With RPBE on r²SCAN+rVV10 geometries, we obtain for one Al atom on free-standing monolayer 1H-WSe2 with O in place of one Se of the upper face (remark: not checked against measurements) a through-sheet diffusion barrier from above, starting at the landing site of 3.16 eV and a penetration barrier from below, relative to the landing site of 2.55 eV.